Calculations on AgSbV2O6 (space group R3) with PBE (remark: doubtful: the result may have an error that comes from the set-up or the analysis) yield a mean first-shell distance ⟨R⟩ for the V site of 1.910 angstrom.

With PBEsol, we obtain for Ni4SiV3 (space group Pm) a mean first-shell distance ⟨R⟩ for the V site of 2.488 angstrom.